DFT results

| compound | space group | case | method | remark | workfunction [eV] |
|---|---|---|---|---|---|
| Mg2Ge | P-62m | (10-10) surface, 18.5 Å film | r2SCAN+SOC | - | 3.65 |
| ZrNiGe | P63mc | (11-20) facet, t_film = 4.1 Å | DFT (PBEsol) | - | 4.47 |
| Pt3Ni2Al | Cmmm | (010) surface, 5.8 Å film | DFT (r2SCAN) | doubtful | 5.02 |
| Y6CSe3S2 | C2/m | (010) facet, t_film = 11.6 Å | DFT (r2SCAN) | - | 2.72 |
| Ir4Ni5 | I4/mmm | (110) facet, t_film = 16.5 Å | HSE03 | - | 5.21 |
| Sr2Ag3In6 | P-62m | (10-10) facet, t_film = 7.3 Å | AM05 | - | 2.80 |
| MoRu2Ni | - | (100) slab, thickness ≈ 8 Å, indexed as {11-20} in the underlying hexagonal cell, Cu substituted for the outermost Ni | hybrid DFT (HSE06) | - | 4.32 |
| YNi2SiP | I4mm | (100) surface, 7.7 Å film | DFT (PBEsol) | - | 4.18 |
| ordered W0.5Mo0.5S1.5Se0.5 | - | arsenic at the sulfur position (As_{S}) (site 2 of 3) in a sheet, dopant: As, 16.7% | DFT (LDA) | doubtful | 5.72 |
| AgCuAu2Sn2 | Cmme | (110) facet, t_film = 8.0 Å | hybrid DFT (HSE06) | - | 4.49 |
| CoGe2 | - | (100) slab, slab thickness of about 7 Å | DFT (LDA) | - | 4.75 |
| AuZnGe | F-43m | (110) surface, 6.4 Å film | DFT (r2SCAN) | - | 4.57 |
| BaMg2Ag2Ga2 | R-3m | (10-11) facet, t_film = 3.9 Å | DFT (r2SCAN) | - | 3.55 |
| Hf4AuGaN2 | P-6m2 | (11-20) surface, 6.4 Å film | DFT (PBEsol) | - | 3.39 |
| Sc5As4S | I4/m | (110) facet, t_film = 12.0 Å | OFR2 | - | 3.83 |
| FePd3 | R-3m | (11-20) facet, t_film = 6.8 Å | DFT (r2SCAN) | - | 4.50 |